Within HSE06 hybrid DFT, LuAlTa2O8 (P2) (remark: doubtful: it includes the strain energy of another functional's geometry) is found to have an energy of mixing from LuTaO4 and AlTaO4 in the P2/c structure of 56.45 meV/atom.